LiTaN2 (space group I-42d) was studied in RPA@r2SCAN, where its enthalpy of formation equals -0.99 eV per atom.
TiNi4Al5 (space group P4/mmm) was studied in rSCAN, where its enthalpy of formation equals -0.64 eV per atom.
Rh2CuAl (space group P4/mmm) was studied in MS2 (remark: doubtful: it includes the strain energy of another functional's geometry), where its enthalpy of formation equals -0.53 eV per atom.
Within DFT-HSE06, ZnPbGeO4 (space group Pmc2_1) is found to have an enthalpy of formation of -0.91 eV per atom.
Within DFT (LDA), LaMoN2 (space group P4/mmm) is found to have an enthalpy of formation of -1.37 eV per atom.
Within SOGGA, ZrNi2Cu3 (space group P6/mmm) is found to have an enthalpy of formation of -0.18 eV per atom.
Within DFT-HSE06, CuGe2P3 (space group Imm2) (remark: doubtful: it includes the strain energy of another functional's geometry) is found to have an enthalpy of formation of -0.12 eV per atom.
Within rMS-RPBEl, Rb2Ag2TiSe4 (space group C222) is found to have an enthalpy of formation of -0.92 eV per atom.
Within DFT-r2SCAN, HgZn5S4Te2 (space group Cm) is found to have an enthalpy of formation of -0.67 eV per atom.
Sn3PbF4Br4 (space group Cm) was studied in rVV10, where its enthalpy of formation equals -1.77 eV per atom.
ZrSc2Fe3Pt6 (space group C2/m) was studied in r2SCAN+rVV10 (remark: doubtful: it includes the strain energy of another functional's geometry), where its enthalpy of formation equals -0.83 eV per atom.
Within DFT-r2SCAN, stannite Ag2CdGeSe4 is found to have an enthalpy of formation of -0.37 eV per atom.
Within PET-OMat-S (machine-learned potential), Mg2Pd (space group P-3m1) is found to have an enthalpy of formation of -0.50 eV per atom.
Within DFT-HSE06, LuTi2Ga4 (space group I4/mmm) is found to have an enthalpy of formation of -0.58 eV per atom.
MgYNO (space group P4/mmm) was studied in DFT-r2SCAN, where its enthalpy of formation equals -2.35 eV per atom.
Ba2In (space group I4/mcm) was studied in DFT-HSE06, where its enthalpy of formation equals -0.32 eV per atom.